Simulation summary

When tetragonal ScAu5Zn4 intermetallic in P4/mmm is calculated with DFT (r2SCAN), the Sc 3d PDOS at EF (states/eV/Sc atom) is 0.70, the Au 5d PDOS at EF (states/eV/Au atom) is 0.062 and the Zn 3d PDOS at EF (states/eV/Zn atom) is 0.005.
When monoclinic strontium rhodium germanide (Sr2Rh2Ge) in C2/c is calculated with DFT (r2SCAN), the Sr 4d PDOS at EF (states/eV/Sr atom) is 0.32, the Rh 4d PDOS at EF (states/eV/Rh atom) is 0.61, the Ge 4s PDOS at EF (states/eV/Ge atom) is 0.046 and the Ge 4p PDOS at EF (states/eV/Ge atom) is 0.74.
We ran DFT (r2SCAN) on rhombohedral nickel gold germanide (Ni2AuGe4) in R-3m and found that its Ni 3d PDOS at EF (states/eV/Ni atom) is 0.36, its Au 5d PDOS at EF (states/eV/Au atom) is 0.12, its Ge 4s PDOS at EF (states/eV/Ge atom) is 0.074 and its Ge 4p PDOS at EF (states/eV/Ge atom) is 0.24.
We ran DFT (r2SCAN) on hexagonal C3SV4 in P63/mmc and found that its V 3d PDOS at EF (states/eV/V atom) is 0.65, its C 2p PDOS at EF (states/eV/C atom) is 0.053 and its S 3p PDOS at EF (states/eV/S atom) is 0.13.
We ran DFT (r2SCAN) on orthorhombic Sc6PdGa2 intermetallic in Immm and found that its Sc 3d PDOS at EF (states/eV/Sc atom) is 0.59, its Pd 4d PDOS at EF (states/eV/Pd atom) is 0.079, its Ga 4s PDOS at EF (states/eV/Ga atom) is 0.013 and its Ga 4p PDOS at EF (states/eV/Ga atom) is 0.49.
We ran DFT (r2SCAN) on monoclinic magnesium gallium germanide (Mg8Ga2Ge) in C2/m and found that its Ga 4s PDOS at EF (states/eV/Ga atom) is 0.052, its Ga 4p PDOS at EF (states/eV/Ga atom) is 0.34, its Ge 4s PDOS at EF (states/eV/Ge atom) is 0.038 and its Ge 4p PDOS at EF (states/eV/Ge atom) is 0.20.
We ran DFT (r2SCAN) on tetragonal ZrNi9Sn2 intermetallic in P4/mmm and found that its Zr 4d PDOS at EF (states/eV/Zr atom) is 0.11, its Ni 3d PDOS at EF (states/eV/Ni atom) is 0.33, its Sn 5s PDOS at EF (states/eV/Sn atom) is 0.028 and its Sn 5p PDOS at EF (states/eV/Sn atom) is 0.17.
When orthorhombic YSc3Ir2 intermetallic in Pmc21 is calculated with DFT (r2SCAN), the Y 4d PDOS at EF (states/eV/Y atom) is 0.95, the Sc 3d PDOS at EF (states/eV/Sc atom) is 1.12 and the Ir 5d PDOS at EF (states/eV/Ir atom) is 0.19.